Simulation summary

Formula; Space group; Functional; Result
Y2Ag7Al3; P2/m; r2SCAN meta-GGA; "λ at the reflectance dip 420 nm; reflectance R(λ_dip) 40 %"
CsLiPtBr6; P312; r²SCAN+rVV10; "electron eff. mass (ab plane) 5.0 m_e; effective electron mass in the c direction 6.0 m_e"
CaAu2Ga; R-3m; r2SCAN meta-GGA; density of states at the Fermi level 0.39 per eV per atom
VP2H8Br6; I4/m; r²SCAN+rVV10; atomic volume 17.5 Å³ per atom